We ran r2SCAN on a two-dimensional (2D) nanosheet of zirconium monochloride (under an in-plane biaxial strain of +0.8%) and found that its theoretical band gap is 0.00 eV.
When rock-salt sodium fluoride in Fm3̄m (+4.5% [001]/[110] shear strain) is calculated with PBE0@PBE, the theoretical band gap is 8.90 eV. When unstrained NaF (Fm-3m) is measured, the band gap is 11.5 eV (approximate value).